[BEEF-vdW on rev-vdW-DF2 geometries] clean Ir(111) single-crystal surface, ordered monolayer of the thiol C12H23F3S (R-SH → RS* + ½ H2, R = 12,12,12-trifluorododecyl), 3.14 molecules/nm², 1 per cell (remark: not checked against measurements; a thicker slab probably binds a little more strongly): reaction energy per molecule relative to the uncoated surface and gas-phase molecules (negative = favorable) = -2.19 eV
[optB88-vdW on rev-vdW-DF2 geometries] clean Cu(110) single-crystal surface, ordered monolayer of the phosphonic acid C4H11O3P (R-PO(OH)2 → RPO3H* + ½ H2, R = butyl), 3.19 molecules/nm², 2 per cell (remark: not checked against measurements; a thicker slab binds a little more weakly): reaction energy per molecule relative to the uncoated surface and gas-phase molecules (negative = favorable) = -2.34 eV
[optB88-vdW on rev-vdW-DF2 geometries] bare rutile GeO2(110), ordered monolayer of the amine C4H11N (R-NH2 → RNH2*, R = butyl), 2.8 molecules per nm², 1 per cell (remark: not checked against measurements; sensitive to the slab's thickness): reaction energy per molecule relative to the uncoated surface and gas-phase molecules (negative = favorable) = -2.29 eV
[rev-vdW-DF2] clean MgO(100) surface, ordered monolayer of the alcohol C18H38O (R-OH → RO* + H*, R = octadecyl, H* on a surface anion), 3.25 molecules/nm², 2 per cell (remark: not checked against measurements; protons moved, so the layer isn't quite the equation's product): reaction energy per molecule relative to the uncoated surface and gas-phase molecules (negative = favorable) = -2.17 eV, energy change per unit area on reaction of the gas with the uncoated surface (negative if energy is released) = -7.0 eV/nm²
[optB88-vdW on rev-vdW-DF2 geometries] clean Au(111) single-crystal surface, ordered monolayer of the phosphonic acid C7H9O3P (R-PO(OH)2 → RPO3H* + ½ H2, R = benzyl), 3.43 molecules/nm², 1 per cell (remark: not checked against measurements; without the herringbone reconstruction): reaction energy per molecule relative to the uncoated surface and gas-phase molecules (negative = favorable) = -1.07 eV
[optB88-vdW on rev-vdW-DF2 geometries] clean ZrN(100) surface, ordered monolayer of the amine C12H27N (R-NH2 → RNH2*, R = dodecyl), 4.77 molecules/nm², 1 per cell (remark: not checked against measurements): reaction energy per molecule relative to the uncoated surface and gas-phase molecules (negative = favorable) = -2.27 eV
[BEEF-vdW on rev-vdW-DF2 geometries] clean wurtzite ZnO(101̄0), ordered monolayer of the thiol C7H8S (R-SH → RS* + H*, R = benzyl, H* on a surface anion), 2.98 molecules/nm², 1 per cell (remark: not checked against measurements): reaction energy per molecule relative to the uncoated surface and gas-phase molecules (negative = favorable) = -2.03 eV
[BEEF-vdW on rev-vdW-DF2 geometries] bare Ni(111), ordered monolayer of the phosphonic acid C2H7O3P (R-PO(OH)2 → RPO3H* + ½ H2, R = ethyl), 3.21 molecules per nm², 1 per cell (remark: not checked against measurements): reaction energy per molecule relative to the uncoated surface and gas-phase molecules (negative = favorable) = -1.13 eV, bare-surface work function Φ0 = 5.28 eV
[r²SCAN+rVV10 on rev-vdW-DF2 geometries] bare WC(0001), ending in W, ordered monolayer of the phosphonic acid C12H27O3P (R-PO(OH)2 → RPO3H* + ½ H2, R = dodecyl), 4.55 molecules/nm², 1 per cell (remark: not checked against measurements): reaction energy per molecule relative to the uncoated surface and gas-phase molecules (negative = favorable) = -3.96 eV, bare-surface work function Φ0 = 5.15 eV
[BEEF-vdW on rev-vdW-DF2 geometries] clean Nb(110) single-crystal surface, ordered monolayer of the carboxylic acid C7H6O2 (R-COOH → RCOO* + ½ H2, R = phenyl), 3.72 molecules/nm², 2 per cell (remark: not checked against measurements; a carboxylate has bent over, and binds through its carbon too): reaction energy per molecule relative to the uncoated surface and gas-phase molecules (negative = favorable) = -2.75 eV
[BEEF-vdW on rev-vdW-DF2 geometries] bare tetragonal SrTiO3(001), SrO-ended, ordered monolayer of the alcohol C18H38O (R-OH → RO* + H*, R = octadecyl, H* on a surface anion), 3.3 molecules/nm², 1 per cell (remark: not checked against measurements): reaction energy per molecule relative to the uncoated surface and gas-phase molecules (negative = favorable) = -2.28 eV
[optB88-vdW on rev-vdW-DF2 geometries] clean rutile TiO₂(110), ordered monolayer of the carboxylic acid C3H6O2 (R-COOH → RCOO* + H*, R = ethyl, H* on a surface anion), 2.61 molecules/nm², 1 per cell (remark: not checked against measurements; sensitive to the slab's thickness): reaction energy per molecule relative to the uncoated surface and gas-phase molecules (negative = favorable) = -2.00 eV